Calculated properties

amorphous form of InGaZnO4, Zn atom (bonded to 5 O; 3.20 Å from the defect) at an O vacancy holding one H (charge -1; as H on metal; the missing O was bonded to 2 In and 1 Zn; nearest metals In at 1.8 Å, In at 1.9 Å, Zn at 2.2 Å, Ga at 2.8 Å and Ga at 3.0 Å) by DFT (r2SCAN) (remark: not checked against measurements; a learned potential made the glass; the structure isn't a minimum in HSE06; it may ionize in a larger cell; metals trap two of the electrons, and in HSE06 such forms are almost never as stable as charge +1; without the cell's charged background, about 0.2 eV higher per unit of positive charge; with the core hole its sign may differ) -> initial-state Zn 1s core-level binding energy shift relative to the Zn average in the defect-free film -0.21 eV, change in the atom's initial-state Zn 1s binding energy on introducing the defect 0.02 eV
amorphous ternary oxide containing gallium and zinc in a mole ratio of 2 to 1, Zn atom (with a share of the trapped electrons; neighbours O at 1.98, 1.99 and 2.14 Å; nearest metal Ga at 2.44 Å; 3.31 Å from the defect) at interstitial H (charge -1; as a hydroxyl; nearest metals Ga at 2.4 Å, Zn at 2.7 Å, Ga at 2.7 Å, Ga at 3.0 Å and Zn at 3.1 Å) by DFT (r2SCAN) (remark: not checked against measurements; a learned potential made the glass; metals trap two of the electrons; without the cell's charged background, about 0.2 eV higher per unit of positive charge; with the core hole its sign may differ) -> initial-state Zn 1s core-level binding energy shift relative to the Zn average in the defect-free film 0.43 eV, change in the atom's initial-state Zn 1s binding energy on introducing the defect 0.33 eV
amorphous ternary oxide containing gallium and zinc in a mole ratio of 1 to 1, Zn atom (bonded to 5 O; 2.65 Å from the defect) at an O vacancy with one H 2.2 Å away (charge -1; as H on metal; the missing O was bonded to 1 Ga and 3 Zn; the metals nearest to the vacant site are Ga at 1.5 Å, Zn at 1.7 Å, Zn at 1.8 Å, Zn at 2.0 Å and Ga at 3.3 Å) by DFT (r2SCAN) (remark: not checked against measurements; a learned potential made the glass; metals trap two of the electrons; without the cell's charged background, about 0.2 eV higher per unit of positive charge; with the core hole its sign may differ) -> initial-state Zn 1s core-level binding energy shift relative to the Zn average in the defect-free film -0.43 eV, change in the atom's initial-state Zn 1s binding energy on introducing the defect 0.18 eV
amorphous In-Ga-Zn-O (In:Ga:Zn = 2:1:3), Zn atom (bonded to 5 O; 3.18 Å from the defect) at an O vacancy holding one H (charge +1; as H on metal; the missing O was bonded to 2 In and 1 Ga; nearest metals In at 2.1 Å, In at 2.3 Å, Ga at 2.7 Å, Zn at 3.0 Å and Ga at 3.2 Å) by DFT (r2SCAN) (remark: not checked against measurements; a learned potential made the glass; includes a lasting rearrangement of the glass; without the cell's charged background, about 0.2 eV higher per unit of positive charge; with the core hole its sign may differ) -> initial-state Zn 1s core-level binding energy shift relative to the Zn average in the defect-free film -0.06 eV, change in the atom's initial-state Zn 1s binding energy on introducing the defect 0.12 eV
amorphous ternary oxide containing indium and zinc in a mole ratio of 1 to 5, Zn atom (bonded to 4 O; 2.40 Å from the defect) at interstitial H (charge -1; as a hydroxyl; nearest metals Zn at 2.4 Å, Zn at 2.4 Å, Zn at 2.5 Å, Zn at 2.6 Å and Zn at 2.6 Å) by DFT (r2SCAN) (remark: not checked against measurements; a learned potential made the glass; it may ionize in a larger cell; metals trap two of the electrons, and in HSE06 such forms are almost never as stable as charge +1; includes a lasting rearrangement of the glass; without the cell's charged background, about 0.2 eV higher per unit of positive charge; with the core hole its sign may differ) -> initial-state Zn 1s core-level binding energy shift relative to the Zn average in the defect-free film -0.12 eV, change in the atom's initial-state Zn 1s binding energy on introducing the defect 0.04 eV
amorphous In-Ga-Zn-O (In:Ga:Zn = 1:3:6), Zn atom (bonded to 4 O; 3.20 Å from the defect) at an O vacancy with one H 2.3 Å away (charge -1; as H on metal; the missing O was bonded to 1 Ga and 3 Zn; the metals nearest to the vacant site are Ga at 1.5 Å, Zn at 1.7 Å, Zn at 1.7 Å, Zn at 2.6 Å and In at 3.4 Å) by DFT (r2SCAN) (remark: not checked against measurements; a learned potential made the glass; metals trap two of the electrons, and in HSE06 such forms are almost never as stable as charge +1; without the cell's charged background, about 0.2 eV higher per unit of positive charge; with the core hole its sign may differ) -> initial-state Zn 1s core-level binding energy shift relative to the Zn average in the defect-free film -0.29 eV, change in the atom's initial-state Zn 1s binding energy on introducing the defect -0.06 eV
amorphous ternary oxide containing gallium and zinc in a mole ratio of 1 to 5, Zn atom (bonded to 4 O; to 5 O without the defect; 2.28 Å from the defect) at an O vacancy holding one H (charge -1; as H on metal; the missing O was bonded to 1 Ga and 3 Zn; nearest metals Ga at 1.7 Å, Zn at 1.8 Å, Zn at 2.3 Å, Zn at 2.6 Å and Zn at 3.1 Å) by DFT (r2SCAN) (remark: not checked against measurements; a learned potential made the glass; it may ionize in a larger cell; metals trap two of the electrons, and in HSE06 such forms are almost never as stable as charge +1; without the cell's charged background, about 0.2 eV higher per unit of positive charge; with the core hole its sign may differ) -> initial-state Zn 1s core-level binding energy shift relative to the Zn average in the defect-free film 0.03 eV, change in the atom's initial-state Zn 1s binding energy on introducing the defect 0.40 eV
amorphous In-Ga-Zn oxide (In:Ga:Zn = 1:4:1), Zn atom (neighbours O at 1.94, 2.01 and 2.03 Å; H at 1.62 Å; nearest metal Ga at 2.92 Å; 1.57 Å from the defect) at an O vacancy holding one H (charge +1; as H on metal; the missing O was bonded to 2 Ga and 1 Zn; nearest metals Zn at 1.6 Å, Ga at 1.7 Å, Ga at 3.1 Å, Ga at 3.1 Å and Ga at 3.3 Å) by DFT (r2SCAN) (remark: not checked against measurements; a learned potential made the glass; without the cell's charged background, about 0.2 eV higher per unit of positive charge; with the core hole its sign may differ) -> initial-state Zn 1s core-level binding energy shift relative to the Zn average in the defect-free film 0.50 eV, change in the atom's initial-state Zn 1s binding energy on introducing the defect 0.26 eV